Calculated properties

A Na substitutional on Pd (site 1 of 2) in D022 NbPd$_3$ (1-in-27 replacement) was studied in r²SCAN+SOC, where its density of states within about 0.4 eV of the Fermi energy equals 0.493 states/eV per atom. Hf4Zr3Ti3Rh2 in R-3m was studied in DFT-r2SCAN, where its density of states within about 0.4 eV of the Fermi energy equals 1.108 states/eV per atom. Within DFT-r2SCAN, a neutral In vacancy defect in AgIn$_3$Rh$_2$Y$_3$ in P31m, No. 157 (27-atom simulation cell) is found to have a density of states within about 0.4 eV of the Fermi energy of 0.572 states/eV per atom. Within r²SCAN+SOC, Rh$_3$W in P6$_3$/mmc, No. 194 is found to have a density of states within about 0.4 eV of the Fermi energy of 0.688 states/eV per atom. Within BEEF-vdW, Co$_5$Mn$_6$Ni in Immm, No. 71 is found to have a density of states within about 0.4 eV of the Fermi energy of 0.834 states/eV per atom, a spin polarization near the Fermi level of 67.83 % and a largest single-site spin moment (m$_{max}$) of 3.036 μB. Within DFT-r2SCAN, Fe substituting for Cu (4-fold site) in Mn3Cu3Se8 in R-3m (1 in 6) is found to have a density of states within about 0.4 eV of the Fermi energy of 0.492 states/eV per atom, a spin polarization near the Fermi level of 29.36 %, a total magnetic moment per cell of 21.27 μB and a largest single-site spin moment (m$_{max}$) of 3.467 μB. A neutral Ir-on-Zr antisite in Mg3ZrIr4 in Im-3m (32-atom cell) was studied in rSCAN, where its density of states within about 0.4 eV of the Fermi energy equals 0.429 states/eV per atom. Si substituting for Al in purple plague (AuAl2) in Fm-3m (1 in 16) was studied in DFT-PBEsol, where its density of states within about 0.4 eV of the Fermi energy equals 0.275 states/eV per atom. Ca$_2$LaRuSr in P4/mmm, No. 123 was studied in DFT-HSE06, where its density of states within about 0.4 eV of the Fermi energy equals 0.735 states/eV per atom. CGe$_{10}$Si$_5$ in Pm, No. 6 was studied in DFT (LDA), where its density of states within about 0.4 eV of the Fermi energy equals 0.096 states/eV per atom. Within DFT-HSE06, GaIn$_2$Mg$_3$ in Cmmm, No. 65 is found to have a density of states within about 0.4 eV of the Fermi energy of 0.327 states/eV per atom. Within DFT-PBEsol, Ag2AuSn4 in C2/m is found to have a density of states within about 0.4 eV of the Fermi energy of 0.398 states/eV per atom. 1T-HfTe2 in P-3m1 was studied in DFT-r2SCAN, where its density of states within about 0.4 eV of the Fermi energy equals 0.195 states/eV per atom. Within DFT-r2SCAN, a neutral Al vacancy defect (site 2 of 2) in Al$_2$Cu$_5$V in Pmmm, No. 47 (32-atom simulation cell) is found to have a density of states within about 0.4 eV of the Fermi energy of 0.351 states/eV per atom, a total magnetic moment per cell of 0.000 μB and a largest single-site spin moment (m$_{max}$) of 1.996 μB. Within HISS, Sc2AlSi2 in C2/m is found to have a density of states within about 0.4 eV of the Fermi energy of 0.329 states/eV per atom. Within DFT-PBEsol, a Cu substitutional on Fe in Fe$_2$P$_4$Sr in I4/mmm, No. 139 (1-in-8 replacement) (remark: doubtful: the average over energy may be far from the value at the Fermi level itself, and can even change the other way) is found to have a density of states within about 0.4 eV of the Fermi energy of 0.562 states/eV per atom.